Compound & Symmetry & System & Functional & Remark & Result & observed \\
\hline
AlZnCuIr & I-4m2 & - & optPBE-vdW & - & electronic density of states near the Fermi level (within about 0.2 eV) 0.344 states/eV per atom; ⟨v$_F$⟩ 7.145 10⁵ m/s & - \\
In$_4$GaBAs$_6$ & Cm & - & GAM & - & enthalpy of formation 0.1 eV per atom & - \\
Cs2Ag2ThS4 & C2/m & - & DFT (PBEsol) & - & mean atomic volume 27 Å^3/atom & - \\
Si$_2$CN$_4$ & Aea2 & sheared by +1.5% between the [001] and [100] axes & MACE-MPA-0 (machine-learned potential) & - & energy difference ΔE with respect to the unstrained lattice 0.708 meV per atom; shear stress component 1.111 GPa & - \\
ZnSc$_2$GeO$_6$ & R3 & - & HISS+SOC & - & mean atomic volume 11 Å^3/atom & - \\
Cs2O & P42/mnm & - & PBEsol+D3(BJ) & doubtful: the gap is so narrow that the bands may be crossed or inverted & calculated band gap E$_g$ 0.1 eV & Cs2O (R-3m): band gap = 2.0 eV (n-type) \\
YHOSe & P2$_1$/m & (001)-plane biaxial strain: -1.5% & DFT (PBEsol) & - & lowest ω$_{opt}$(Γ) (< 0 if imaginary) 91.26 cm^-1 & - \\
AlTiSe & P4/nmm & - & DFT (r2SCAN) & without LO-TO splitting & highest-frequency Γ mode without LO–TO splitting 429 cm^-1 & - \\